TiNiAg in I4mm, (110)-oriented surface, 6.7 Å thick film by hybrid DFT (HSE06) (remark: doubtful: it includes the strain energy of another functional's geometry) → surface energy 1.72 J/m²